Within DFT (PBEsol), cubic Li12MgZn12In4Ge16 in I-43m is found to have an energy of formation of -0.10 eV/atom.

cubic ScMgPt2 intermetallic in Fm-3m was studied in r2SCAN meta-GGA, where its energy of formation equals -1.13 eV/atom.

triclinic Sn17Te7S24Cl20 in P1 (gap: HSE06, wavelength: 193, period: 100, width: 30, height: 150) was studied in r2SCAN+rVV10 with the gap of HSE06, with independent particles, where its film's refractive index n at 193 nm equals 2.20 and its film's extinction coefficient k at 193 nm equals 1.40.

Within r2SCAN meta-GGA, tetragonal In2ON in P4/mmm is found to have a net moment of 0.00 μB/atom.

Within r2SCAN meta-GGA, monoclinic ZnMoO4 (zinc molybdenum oxide) in C2/m is found to have a density of 4.94 g/cm³, an energy above competing phases of 14 meV/atom and a cohesive energy of 5.05 eV/atom. Experimentally, ZnMoO4 (P-1) has a density of 4.34 g/cm³.

Within r2SCAN meta-GGA, SrPbLa2Ni2Ru2O12 in P1 is found to have a largest atomic moment of 1.61 μB and a lead of parallel spins over the best other order of -30 meV per magnetic atom.

Within r2SCAN+rVV10, a (2-1-13)-oriented surface of rhombohedral Sr4Ga8Ge15 (strontium gallium germanide) in R3 (remark: perhaps lowered by a distortion) is found to have a surface energy of 0.96 J/m2.

Within r2SCAN meta-GGA, the (111) surface of BaCu2Zn9 in I41/amd is found to have a surface energy of 1.12 J/m2.

KCaICl4 in Imma was studied in HSEsol, where its net moment equals 0.00 μB/atom.

monoclinic CaLaTiMoO6 in P2_1 was studied in r2SCAN+U, where its largest atomic moment equals 1.64 μB, its magnetisation equals 0.00 T and its lead of parallel spins over the best other order equals -14 meV per magnetic atom.

Within r2SCAN+U, monoclinic Ag2Mg2Fe(PO4)3 in C2/c is found to have a net moment of 0.00 μB/atom.

Within Boltzmann equation in r2SCAN, tetragonal LuVIr2Sb2 (lutetium vanadium iridium antimonide) in I-42d (temperature: 300) is found to have a mean lattice thermal conductivity in r2SCAN at 300 K of 6.3 W/(m K), a lattice thermal conductivity in its worst direction at 300 K by the Boltzmann equation in r2SCAN of 5.80 W/(m K), a ratio of the best direction's lattice thermal conductivity to the worst's at 300 K by the Boltzmann equation in r2SCAN of 1.14, a mean width of the phonons, as a share of their frequency, at 300 K by the Boltzmann equation in r2SCAN of 0.72 % and a share of the lattice thermal conductivity that is tunnelling between modes at 300 K by the Boltzmann equation in r2SCAN of 2.43 %.

hexagonal Li2CaNb4O8 (lithium calcium niobium oxide) in P-62m was studied in HSE06 hybrid DFT, where its theoretical band gap equals 2.16 eV.

Within r2SCAN meta-GGA, MnP-type PtGe in Pnma is found to have a density of 13.53 g/cm³, an energy above competing phases of -32 meV/atom, a cohesive energy of 5.24 eV/atom and a states at Fermi level of 0.24 per eV per atom.

Within r2SCAN meta-GGA, a (10-11)-oriented surface of rhombohedral W5B4C3 in R3m is found to have a surface energy of 3.35 J/m2.

monoclinic AlS (aluminum sulfide) in C2/m was studied in r2SCAN meta-GGA, where its density equals 2.11 g/cm³, its energy above competing phases equals 57 meV/atom and its cohesive energy equals 4.25 eV/atom.

Within r2SCAN meta-GGA, PbIn8O8 in Fm-3m is found to have a ratio of the second-greatest to the greatest of the three principal plasma energies of 1, a share of sunlight that a flat surface absorbs of 67 %, a transmittance of daylight through a film 10 nm thick of 69 %, a plasmonic quality −ε1/ε2 at 633 nm of 0.00, a reflectance at 633 nm of 32 % and a contrast of the reflectance between polarisations at 633 nm of 0 points.

Within r2SCAN meta-GGA, rhombohedral Co3Ni4CuSi16 (cobalt nickel copper silicide) in R-3m (spin-orbit: if heavy) is found to have a resistivity at 300 K of a square wire 8 nm wide in r2SCAN, with any correction for spin-orbit coupling of 32.8 μΩ cm.

Zn4SnS6 in C222 was studied in HSEsol, where its theoretical least direct gap equals 2.70 eV, its density equals 4.13 g/cm³ and its energy above competing phases equals 31 meV/atom.

Ti3NbN4 in P3m1 was studied in r2SCAN meta-GGA, where its density equals 6.17 g/cm³, its energy above competing phases equals 23 meV/atom, its cohesive energy equals 6.72 eV/atom and its states at Fermi level equals 0.44 per eV per atom.

chalcopyrite BeSnP2 (temperature: 300, carriers: electrons, doping: 19) was studied in r2SCAN meta-GGA, where its ratio of the best axis's peak power factor with electrons at 300 K by AMSET to the worst axis's at that doping equals 9.0, its peak figure of merit with electrons at 300 K for an assumed lattice equals 0.64, its electrons' deformation potential equals 1.8 eV, its electronic permittivity, as AMSET was given it equals 9.8 and its static permittivity, as AMSET was given it equals 11.8.

Within r2SCAN meta-GGA, a (001)-oriented surface of tetragonal YB2C2 in P4/mbm is found to have a work function of 3.29 eV.

hexagonal TaC (tantalum carbide) in P6_3/mmc was studied in r2SCAN+rVV10, where its ratio of the second-greatest to the greatest of the three principal plasma energies equals 1, its share of sunlight that a flat surface absorbs equals 33 %, its transmittance of daylight through a film 10 nm thick equals 40 %, its plasmonic quality −ε1/ε2 at 633 nm equals 0.78, its reflectance at 633 nm equals 64 % and its contrast of the reflectance between polarisations at 633 nm equals 5 points.

Within r2SCAN+rVV10, monoclinic Si3O6S in Cm (spin-unpolarized) is found to have an energy of formation of -2.67 eV/atom.

Within DFT (PBEsol), PrCu2Al3 in P6/mmm is found to have a volume of 17.0 Å³/atom.

monoclinic Cs4Cd3Te7 (cesium cadmium telluride) in Cm was studied in r2SCAN+rVV10, where its shear modulus equals 5 GPa and its Young's modulus equals 14 GPa.

monoclinic NaWO2N in C2/c (gap: G0W0) was studied in the Bethe-Salpeter equation (on r2SCAN's bands, from G0W0's gap), where its theoretical photon energy of the first bright exciton (counted from G0W0's gap) equals 3.54 eV.

Within Eliashberg theory (on r2SCAN's linear response, with PBEsol's spin-orbit correction), TaNb2Sn in Cmcm is found to have a coherence length without defects of 64 nm, a product of λ and the phonons' mean square energy in r2SCAN, with any correction for spin-orbit coupling of 185 meV² and a logarithmic mean energy of the phonons that couple in r2SCAN, with any correction for spin-orbit coupling of 13.5 meV.

cubic LiAlGe (lithium aluminum germanide) in F-43m (temperature: 300, mass of: Li, mass: 1.0) was studied in Boltzmann equation in the hybrid HSE06, with Li's mass set to 1, where its share of the lattice thermal conductivity that is tunnelling between modes at 300 K by the Boltzmann equation in HSE06, with one element's mass changed equals 0.39 %, its share of the heat-carrying phonons' scattering that is by four-phonon collisions at 300 K by the Boltzmann equation in HSE06, with one element's mass changed equals 5.2 %, its free path beyond which half of the heat is carried at 300 K by the Boltzmann equation in HSE06, with one element's mass changed equals 254.6 nm, its lattice thermal conductivity along a at 300 K by the Boltzmann equation in HSE06, with one element's mass changed equals 29.72 W/(m K), its lattice thermal conductivity along b at 300 K by the Boltzmann equation in HSE06, with one element's mass changed equals 29.72 W/(m K) and its lattice thermal conductivity along c at 300 K by the Boltzmann equation in HSE06, with one element's mass changed equals 29.72 W/(m K).

rhombohedral LiGa2 intermetallic in R-3m was studied in r2SCAN meta-GGA, where its width of the hyperbolic range of photon energy equals 0.00 eV, its chroma C* equals 3, its lightness L* equals 80, its redness a* equals 2, its yellowness b* equals -2 and its least plasma energy over polarisations equals 5.14 eV.

trigonal Li5B3C11F2 in P3 was studied in HSE06 hybrid DFT, where its theoretical band gap equals 0.89 eV.

Within HSE06 hybrid DFT, tetragonal ZnBeSe2 (zinc beryllium selenide) in I-42d is found to have a theoretical least direct gap of 3.60 eV, a density of 4.86 g/cm³ and an energy above competing phases of 13 meV/atom.